Ca_i in amorphous SiO<sub>2</sub> (averaged over cells with only the lowest-energy site of each counted) was studied in r²SCAN (remark: not checked against measurements; a learned potential made the glass), where its transition level (2+/0) above E<sub>v</sub> equals 3.87 eV.

Within r2SCAN+rVV10//rev-vdW-DF2, the reaction CH3OH* → CH3O* + H* on Al-terminated γ-TiAl(110) (remark: not checked against measurements; the slab's lower magnetic state isn't used) is found to have a reaction energy E<sub>rxn</sub>, non-interacting separate adsorbates of -1.26 eV.

Within LAK on r2SCAN geometries, an O atom (bonded to 3 In at 2.02 to 2.17 Å) in amorphous In2O3 (defect-free, quenched sample 2) (remark: such values missed their lab check; a learned potential made the glass; the sign means little, as η is near 1) is found to have a ¹⁷O C_Q of -3.86 MHz.

the cleavage of the Ge–Ge bond in Ge(GeH<sub>3</sub>)F<sub>2</sub>-GeH<sub>3</sub> (Ge cluster model) by F⁻ in aqueous solution (3 added explicit waters, c(etchant) = 1 mol/L, along the associative path) was studied in LC-ωPBE-D3(BJ)/SMD//B3LYP-D4 (remark: this method missed its lab check; B3LYP-D4 and ωB97M-V disagree, so the saddle may be misplaced; ωB97M-V's barriers for Ge and SiGe are far above those from measured etch rates), where its Gibbs free energy barrier at 25 °C (largest rise from the reactants or any preceding minimum) equals 148.3 kJ/mol and its log10(k<sub>Eyring</sub>/s⁻¹) per bond at 25 °C with 1 mol/L etchant equals -13.2.

Within ωB97M(2)//PBE0-D3(BJ), the gas-phase reaction Y(dmap)3 + H2O → Y(OH)(dmap)2 + Hdmap (dmap: 1-dimethylamino-2-propoxo) (remark: not checked against measurements) is found to have a 298 K reaction enthalpy of 46.8 kJ/mol.

the reaction SiHF<sub>2</sub>(GeH<sub>3</sub>) + H<sub>2</sub>O → SiHF<sub>2</sub>(OH) + GeH<sub>4</sub> in aqueous solution (1 molar in pure water, molecules treated as undissociated, explicit solvent omitted) was studied in LC-ωPBE-D3(BJ)/SMD//B3LYP-D4 (remark: checked against only a few measurements), where its ΔG of reaction (25 °C) equals -108.4 kJ/mol.

Within CCSD(T)//ωB97X-D3(BJ), gaseous RuOI (name: iodooxoruthenium) (remark: not checked against measurements; a ground state's spin is unsure; probably a little low, as the bonds to iodine come out too short) is found to have a vertical electron affinity (VEA) of 2.19 eV.

B on Si's site next to interstitial H in α-quartz SiO2 in P3221 (charge 0, C1 symmetry, local vibrational mode: the 5th highest of 7, in a phonon gap) was studied in r²SCAN, where its fraction of the mode's kinetic energy on one O atom 0.97 Å from the defect H atom equals 0.20, its fraction of the mode's kinetic energy on one O atom 1.38 Å from the defect B atom equals 0.14, its largest single-atom fractional contribution to the kinetic energy of the mode among 4 nearby silicon atoms equals 0.14, its squared amplitude of the normalised mass-weighted eigenvector on a nearby Si atom (2nd largest value among 4 such atoms) equals 0.14, its fraction of the mode's kinetic energy localized on the defect's B atom equals 0.12 and its fraction of the mode's kinetic energy on an O atom 1.37 Å from the defect's B (larger fraction of 2 such atoms) equals 0.06.

Within GGA-PBEsol, a self-supporting film (orientation (100), thickness 2.96 nm) of CoAl in Pm-3m (21 atomic layers, symmetric Al termination) (remark: this method missed its lab check on elements' work functions) is found to have a work function of 3.75 eV.

Within r2SCAN+rVV10, a Pca2_1 HfO<sub>2</sub> (010) slab in vacuum (6 cation layers) (c is the polar axis, O adatoms bound as peroxide, 1 per 26 Å² on each surface) (remark: not checked against measurements) is found to have an interlayer spacing between cation layers 1 and 2 (numbered from the surface, averaged over both faces) of 2.550 Å, an interlayer spacing between cation layers 2 and 3 (numbered from the surface, averaged over both faces) of 2.676 Å and an interlayer spacing between cation layers 3 and 4 (numbered from the surface, averaged over both faces) of 2.333 Å.

A Zn atom (bonded to 4 O; 2.86 Å from the defect) at interstitial H (charge -1; as a hydroxyl; nearest metals In at 2.5 Å, In at 2.5 Å, In at 2.6 Å, Zn at 2.9 Å and Ga at 3.1 Å) in amorphous form of InGaZnO<sub>4</sub> was studied in HSE06 on r2SCAN geometries (remark: such values missed their lab check; a learned potential made the glass; metals trap two of the electrons, and in HSE06 such forms are almost never as stable as charge +1; includes a lasting rearrangement of the glass), where its ⁶⁷Zn quadrupolar coupling constant C_Q equals 26.1 MHz.

Within ωB97M-V//ωB97X-D3(BJ), the unimolecular gas-phase decomposition of As(OH)<sub>3</sub> to As(OH)<sub>2</sub> + OH (remark: not checked against measurements) is found to have a bond dissociation energy (BDE) at 0 K of 3.89 eV.

An O atom (bonded to 2 In and 2 Zn; 3.59 Å from the defect) at an O vacancy holding one H (charge +1; as H on metal; the missing O was bonded to 3 In and 1 Zn; nearest metals In at 2.0 Å, In at 2.4 Å, In at 2.5 Å, Zn at 2.9 Å and In at 3.4 Å) in amorphous oxide with a metal composition of In:Ga:Zn = 5:1:3 was studied in HSE06 on r2SCAN geometries (remark: such values missed their lab check; a learned potential made the glass; the structure isn't a minimum in HSE06), where its ¹⁷O C_Q equals 2.58 MHz.

gaseous Al(OMe)3 (name: trimethoxoaluminium) was studied in ωB97M-V//ωB97X-D3(BJ), where its O 2p weight in the hole orbital created by vertical ionization equals 76 %, its H 1s weight in the hole orbital created by vertical ionization equals 15 %, its C 2p weight in the hole orbital created by vertical ionization equals 7 % and its rms radius of the hole orbital for vertical ionization equals 2.1 Å.

Within r²SCAN, an O atom (bonded to 3 Ga; 3.21 Å from the defect) at interstitial H (charge -1; as a hydroxyl; nearest metals Ga at 2.5 Å, In at 2.6 Å, Ga at 2.6 Å, In at 2.8 Å and Ga at 2.9 Å) in amorphous In-Ga-O with In:Ga = 1:2 (remark: not checked against measurements; a learned potential made the glass; metals trap two of the electrons, and in HSE06 such forms are almost never as stable as charge +1; includes a lasting rearrangement of the glass; without the cell's charged background, about 0.2 eV higher per unit of positive charge; with the core hole its sign may differ) is found to have an O 1s binding energy shift in the initial-state approximation, relative to the O mean in the pristine film of 0.24 eV and an initial-state O 1s core-level shift (CLS) from the same atom's binding energy in the pristine structure of -0.63 eV.

a vacancy of Te beside a vacancy of Te in the same plane in free-standing monolayer 2H-MoTe2 was studied in rev-vdW-DF2 (remark: not checked against measurements), where its E<sub>bind</sub> for neutral defects (positive = bound) equals 0.18 eV.

Within r2SCAN+rVV10, the reaction P=O + H2O → P(OH)-OH of one molecule with one P=O bond in borophosphosilicate glass with a 3:2:14 molar ratio of boron to phosphorus to silicon (model composition Si<sub>28</sub>B<sub>6</sub>P<sub>4</sub>O<sub>75</sub>) (at one 1.45 Å bond picked as typical, with the attacked P bonded to O at 1.45, O at 1.56, O at 1.57 and O at 1.61 Å, and the double bond's O to 1 P, at the transition state) (remark: the glass is a bond-switching model) is found to have a Bader charge on the attacked P atom of 3.70 e, a Bader atomic charge of O in the double bond of -1.41 e, a Bader charge of the oxygen from the molecule of -1.27 e and a Bader charge of the transferred hydrogen of 0.64 e.

solid Hf(C5Me5)(C9H13N2)(Me)2 (C9H13N2 has SMILES CC(C)(C)N=Cc1ccc[n-]1) (molecular solid, space group: P21/c, formula units per primitive cell: 4) was studied in rev-vdW-DF2, where its mass per unit volume equals 1.642 g cm⁻³ and its unique-axis lattice constant equals 8.310 Å.

Within r2SCAN on HSE06 geometries, C on N's site next to interstitial H in wurtzite AlN in P63mc (charge +1, spin 1/2, about Cs symmetry, nucleus: N with 4 Al at 1.84 to 1.92 Å, 3.18 Å from the atom with the most spin) is found to have a ¹⁴N quadrupole coupling constant e²qQ/h of 0.33 MHz and a Voronoi spin population of the atom of 0.051 electrons.

an isolated neutral Li–Tc atom pair (lowest-energy state found, with respect to the isolated atoms) was studied in scalar-relativistic PBE0 (remark: not checked against measurements), where its pair interaction energy at an interatomic distance of 0.35 Å equals 797.6 eV, its pair interaction energy at an interatomic distance of 0.4 Å equals 565.0 eV, its pair interaction energy at an interatomic distance of 0.45 Å equals 407.0 eV, its pair interaction energy at an interatomic distance of 0.5 Å equals 298.7 eV, its pair interaction energy at an interatomic distance of 0.6 Å equals 170.0 eV and its pair interaction energy at an interatomic distance of 0.7 Å equals 102.3 eV.

Within r2SCAN+rVV10 with its own Born charges and ε∞, rutile TiO2 ((110) film strained 25% of the way to the lattice of RhO2, space group Ima2, the ideal rutile cell's axes a ≤ b, single domain at 0 K and fixed strain) (remark: this method missed its lab check; its symmetry isn't settled; undoped rutile TiO2 comes out much too soft) is found to have a static dielectric constant along a of 315, a static permittivity in the b direction of 315 and a static permittivity parallel to the c axis of 800.

Within r2SCAN + Boltzmann transport with a constant mean free path, Cs<sub>4</sub>Au<sub>7</sub>Sn<sub>2</sub> in R-3m (r²SCAN geometry) (remark: not checked against measurements) is found to have a relative resistivity change in a transverse magnetic field (orbital effect, averaged over three axes, B times mean free path of 100 T nm) of 1.4 %, a relative resistivity change in a transverse magnetic field (orbital effect, averaged over three axes, B times mean free path of 1000 T nm) of 37 %, a three-axis-averaged longitudinal orbital magnetoresistance at Bλ = 100 T·nm of 1.0 % and a three-axis-averaged longitudinal orbital magnetoresistance at Bλ = 1000 T·nm of 31 %.

Lead at the tungsten position in 2H-WSe<sub>2</sub> was studied in r2SCAN+rVV10 (remark: the spin is unsure), where its number of unpaired electrons (q = +1) equals 1, its number of unpaired electrons (q = -1) equals 1, its number of unpaired electrons (q = -2) equals 0.0, its Pb local moment for q = +1 (PAW sphere) equals 0.01 μB and its Pb local moment for q = -1 (PAW sphere) equals 0.01 μB.

Within r2SCAN+rVV10, an initially bare α-Al<sub>2</sub>O<sub>3</sub>(0001) slab carrying 7.3 adsorbed HBr per nm² (1.37 nm² surface cell) (remark: a rebuilt layer, which a real surface needn't reach) is found to have a mean Bader charge before the modification, lifted surface Al bonded to 4 Br of the added atoms of 2.55 e and an average Bader atomic charge after the modification, for lifted surface Al bonded to 4 of the added Br of 2.37 e.

Cl on an Al site at the Σ9 (221)[1-10] symmetric tilt grain boundary of CsCl-structured NiAl (0.74 nm² per solute atom) was studied in GGA-PBEsol (remark: not checked against measurements), where its segregation energy at the most stable site, relative to a substitutional site in bulk NiAl (negative = favorable segregation) equals -1.50 eV.

The reaction PH3(g) + CH3* → PH2* + CH4(g) (exchange with a surface group; the molecule's H atom bonds to the surface group's C atom, and the rest of the molecule stays on the surface) at a surface Ga atom on otherwise bare GaP(001)(2×4) mixed-dimer surface (H* on an P next to the site, 2.36 nm² cell) was studied in rev-vdW-DF2//r2SCAN+rVV10 (remark: not checked against measurements), where its energy of adsorption before reaction, with negative values for bound states equals -0.55 eV, its E<sub>rxn</sub> (separated products vs. separated reactants) equals -0.78 eV, its energy change from separated reactants to products still adsorbed on the surface equals -0.87 eV and its energy required to desorb the gaseous product equals 0.09 eV.

The initial uptake of MoO2Cl2 with no inhibitor on clean (110) surface of molybdenum in comparison with amorphous TiO<sub>2</sub> bearing 4.1 OH per square nanometer (precursor partial pressure 10 Pa) was studied in transition-state theory on optB88-vdW//r2SCAN+rVV10 (no better than guessing on published processes) (remark: r2SCAN+rVV10 missed its lab check on sticking probabilities; first steps on ideal surfaces, not a film's selectivity; one patch of a glass that a learned potential made; this approach missed its lab check on selectivity; uptake on Mo(110) may be too high; uptake on TiO2 may be too high), where its log10 of the uptake rate ratio of Mo(110) to TiO<sub>2</sub> at 250 °C equals 0.0, its log10 of the uptake rate ratio of Mo(110) to TiO<sub>2</sub> at 400 °C equals 0.0 and its log10 of the uptake rate ratio of Mo(110) to TiO<sub>2</sub> at 550 °C equals 0.3.

A Cl atom (bonded to 3 Mo of the surface; one of 2 alike) of reacted SiCl2 (split into Si (on Mo) and 2 × Cl (on Mo)) on bare Mo(110) surface (coverage 0.89 × 10¹⁴ cm⁻²) was studied in PBEsol ΔSCF on r2SCAN+rVV10 geometries (remark: not checked against measurements; other products may be lower), where its Cl 2p3/2 BE shift (after adding the work function of the surface without adsorbates, reference: Cl attached to Si in SiCl<sub>2</sub> vapor) equals -2.02 eV.

Within r²SCAN, one impact of a neutral 25 eV He atom on pristine W(100) (incident along the normal, on a line that passes 1.46 Å from W at the top and 1.59 Å from W at the top, slab at 0 K, at the moment of the greatest force on the projectile) (remark: not checked against measurements; one trajectory, not a mean) is found to have a system potential energy measured from that of the unperturbed target and the free projectile of 21.21 eV.

the reaction CuCl* → Cu* + Cl* on Al-terminated θ-CuAl2(001) precovered with 21.9 Cu per nm² (surface cell area 1.46 nm²) was studied in RPBE//rev-vdW-DF2 (remark: the layer has a lower arrangement that the search missed; the surface itself rearranges; the layer rearranges into a lower form than its reference; the layer is metastable; no saddle was found on the path; a reactant or product has no intact minimum), where its E<sub>max</sub> of the proposed path vs. gas-phase reactant equals -2.06 eV.

Within r²SCAN, a vacancy of C in 4H-SiC in P63mc (on the quasi-cubic site of C, net spin 0 μB at charge 0 and 1 μB at charge -1) (remark: a lower electronic state was found; one charge is never the lowest (negative U); such values missed their lab check) is found to have an emission FWHM at 0 K for hole capture in charge state -1 of 0.38 eV.

the CH<sub>2</sub>CHCHC adsorbate on the N/Ti-terminated TiN(100) facet was studied in rev-vdW-DF2, where its q<sub>Bader</sub>(ads) equals -0.41 e, its change in work function due to adsorption of one adsorbate per 1.07 nm² equals 0.24 eV and its highest harmonic vibrational frequency of the adsorbate equals 3115 1/cm.